Compound & Space group & Case & Functional & Remark & Density of states within about 0.4 eV of the Fermi level [states/eV per atom] \\
\hline
trigonal S$_{4}$Te$_{2}$Zr$_{3}$ & P3m1 & - & rev-vdW-DF2 & - & 0.281 \\
Pt5AlSi & P4/mmm & neutral Pt vacancy (12-fold site), 28-atom cell & SCAN & - & 0.377 \\
tetragonal Hf$_{3}$PtRh$_{4}$ & P4/mmm & - & r²SCAN-L & - & 0.406 \\
orthorhombic Cu$_{2}$Pd$_{5}$Sb & Fmmm & - & r²SCAN+SOC & - & 0.486 \\
hexagonal Au$_{3}$Sr$_{7}$ & P6$_{3}$mc & Ba atom occupying a Sr lattice site ($\mathrm{Ba_{Sr}}$) (site 1 of 3), 7.14% Ba doping & rev-vdW-DF2 & - & 0.759 \\
tetragonal AlGeSc & P4/nmm & Hf atom occupying a Sc lattice site ($\mathrm{Hf_{Sc}}$), 1 of 8 replaced & r2SCAN & - & 0.436 \\
Sc5Ti3N8 & R-3m & neutral N vacancy (next to 3 Sc and 3 Ti), 32-atom cell & HSEsol & - & 0.221 \\
orthorhombic GeIr$_{2}$LaP & Cmme & Si atom occupying a Ge lattice site ($\mathrm{Si_{Ge}}$), 1 of 6 replaced & HSE06 & - & 0.354 \\
cubic Ga$_{2}$La & Fd-3m & - & HSE06 & - & 0.403 \\
tetragonal AlHf$_{2}$Zr & P4/mmm & - & r2SCAN & - & 0.772 \\
trigonal Bi$_{2}$TiZr$_{6}$ & P31m & - & HSE06 & doubtful: the average over energy may be far from the value at the Fermi level itself, and can even change the other way & 0.582 \\
tetragonal TaW$_{8}$ & I4/mmm & neutral missing W atom ($\mathrm{v_{W}}$) (next to 2 Ta and 6 W), supercell size: 27 atoms & PBEsol & doubtful & 0.548 \\